At the r²SCAN level, an O atom (bonded to 1 In, 1 Ga and 1 Zn; 2.84 Å from the defect) at an O vacancy (charge 0; the missing O was bonded to 2 In and 1 Ga; nearest metals In at 1.9 Å, In at 1.9 Å, Ga at 3.0 Å, In at 3.1 Å and Ga at 3.5 Å) in amorphous InGaZnO₄ (remark: such values missed their lab check; a learned potential made the glass) shows a ¹⁷O quadrupole coupling C_Q (eQV_zz/h) of 4.99 MHz and a quadrupolar asymmetry parameter ηQ of 0.13.